Simulation summary

Within r2SCAN meta-GGA, AlIn2Lu in P4/mmm is found to have a lowest Γ-point phonon frequency excluding acoustic modes (imaginary reported as negative) of 94.97 1/cm, a basal-plane resistivity due to electron-phonon scattering at room temperature of 11.07 uOhm cm, a 300 K lattice-scattering resistivity along c of 12.86 uOhm cm, an electron-phonon coupling constant λ of 0.431 and an electron mean free path (EMFP) at room temperature of 10.82 nm.
InZn3LuO6 in R3m was studied in DFT (PBEsol), where its volume equals 12.9 Å^3/atom.
Within DFT (PBEsol), HfLi2RbCsSe4 in P2 is found to have a volume of 29.9 Å^3/atom.
Ba3P2Se8 in R-3m was studied in r2SCAN meta-GGA (remark: without LO-TO splitting), where its highest Γ-point phonon frequency equals 446 1/cm.